First-principles data

At the HSE level, an added F atom (bonded to 1 Si at 1.70 Å; 0.9 Å into the Si from the interface) at a regular Si-Si bond with added F (charge -1; 1.0 Å into the Si from the interface) in a stack of Si4O5N2 on Si(001) (remark: one small model of the interface; atoms move off their sites; a bond of the stack has broken) shows a ground-state IAO charge of F of -0.61 e.

At the HSE level, an added F atom (bonded to 1 Ge at 1.78 Å; 0.9 Å into the amorphous HfO2 from the interface) at a Ge dangling bond (backed by three Ge) with added F (charge 0; 0.1 Å into the amorphous HfO2 from the interface) in a stack of HfO₂/Ge(001) stack (remark: one small model of the interface; includes a wider rearrangement of the stack; atoms move off their sites) shows a ground-state IAO charge of F of -0.54 e.

At the HSE level, an added F atom (bonded to 1 Ge at 1.77 Å; 0.8 Å into the amorphous Al2O3 from the interface) at a Ge dangling bond (backed by three Ge) with added F (charge 0; 0.4 Å into the amorphous Al2O3 from the interface) in a stack of Al₂O₃/Ge(001) stack (remark: one small model of the interface; the defect has rebonded away from its first site) shows a ground-state IAO charge of F of -0.50 e.